Compound & Space group & System & Theory & Softest optical mode frequency at q = 0 (negative if unstable) [1/cm] \\
\hline
γ'-MoC & - & at 4 gigapascals & HSE06 & 158.7 \\
MgCd$_{3}$S$_{4}$ & R3m & (10$\bar{1}$0) in-plane biaxial strain of -4.5% & HSE06 & 30.40 \\
Sc2ZnAl3 & R-3m & - & HSE06 & 121.4 \\
monoclinic WO3 & P21/c & -3% uniaxial strain along [100] & r2SCAN & 38.19 \\